amorphous HfO$_{2}$ with 6.7 OH groups/nm², surface Hf atom (bonded to 6 O, and to 2 O of the adsorbate; 3.1 Å below the adsorbate-free surface's top heavy atom) beside reacted CF3COOH (split into C2F3O2 (on Hf) and H (on O)), coverage 0.84 × 10¹⁴ cm⁻² by r²SCAN+rVV10 (remark: one small patch, and a learned potential made the glass; other products may be lower) => shortest bond length Hf-O 2.04 Å, longest bond length Hf-O 2.34 Å, shortest bond length Hf-O (to the adsorbate) 2.30 Å, longest bond length Hf-O (to the adsorbate) 2.54 Å